Simulation summary

Lu6TeS12 (space group R-3) / PET-OMat-S (machine-learned potential) / E$_{form}$ -1.5 eV atom⁻¹
Cu$_{2}$HgSnS$_{2}$Se$_{2}$ (space group #5) / LDA / E$_{form}$ -0.3 eV atom⁻¹
Ca$_{4}$Mg$_{2}$Te$_{5}$S (space group #12) / r2SCAN+D3(BJ)-ATM (remark: doubtful: it includes the strain energy of another functional's geometry) / E$_{form}$ -1.7 eV atom⁻¹
HfZrBr5Cl (space group Cm) / LDA (remark: doubtful: it includes the strain energy of another functional's geometry) / E$_{form}$ -1.7 eV atom⁻¹
LaPd$_{2}$Au (space group #123) / r²SCAN / E$_{form}$ -0.7 eV atom⁻¹
Mg5CdO6 (space group P4/mmm) / r²SCAN / E$_{form}$ -2.7 eV atom⁻¹
InGaSb$_{2}$ (space group #25) / GGA-PBEsol / E$_{form}$ 0.0 eV atom⁻¹
Pt$_{6}$MgAl (space group #225) / mBEEF / E$_{form}$ -0.8 eV atom⁻¹